Calculated properties

trigonal PtPd2Mg6 in P-3m1 by r2SCAN -> L* value 85, colour parameter a* 1, yellowness (b*) 5, CIELAB chroma 5
monoclinic Ga3In2Zn2 in C2/m by r2SCAN -> L* value 95, colour parameter a* 0.00, yellowness (b*) 0.00, CIELAB chroma 0.00
hexagonal Pd6La2As3 in P-62m by r2SCAN -> L* value 78, colour parameter a* -2, yellowness (b*) 5, CIELAB chroma 5
orthorhombic CoFeZr in Imma by r2SCAN -> L* value 81, colour parameter a* -2, yellowness (b*) 3, CIELAB chroma 3
orthorhombic MnMoTa2 in Pmma by r2SCAN -> L* value 81, colour parameter a* -2, yellowness (b*) 1, CIELAB chroma 2
hexagonal GaIn2Mg3Ca3 in P-62m by r2SCAN -> L* value 82, colour parameter a* 3, yellowness (b*) -1, CIELAB chroma 3
tetragonal CoYLa2Ca in P4/mmm by r2SCAN -> L* value 78, colour parameter a* 0.00, yellowness (b*) -2, CIELAB chroma 2
cubic PtCoV6 in Pm-3 by r2SCAN -> L* value 86, colour parameter a* 1, yellowness (b*) 5, CIELAB chroma 6
hexagonal NiZrP in P6_3/mmc by r2SCAN -> L* value 71, colour parameter a* 0.00, yellowness (b*) 3, CIELAB chroma 3
ε-niobium(III) nitride in P6_3/mmc by r2SCAN -> L* value 76, colour parameter a* -5, yellowness (b*) 6, CIELAB chroma 8
orthorhombic BiAl2Au10 in Fmmm by r2SCAN -> L* value 87, colour parameter a* -1, yellowness (b*) 7, CIELAB chroma 7
orthorhombic GaZn3Ba4 in Pmm2 by r2SCAN -> L* value 78, colour parameter a* 1, yellowness (b*) 2, CIELAB chroma 2